crystal, space group, theory, tuned share of exact exchange at short range [%], spread of the Wannier function that it's tuned on [Å²]
ZnGaAsS, "R3m, No. 160", an optimally tuned hybrid (PBE-based), 27.4, 3.23
CuScSnS3, Cmc21, an optimally tuned hybrid (PBE-based), 26.9, 2.31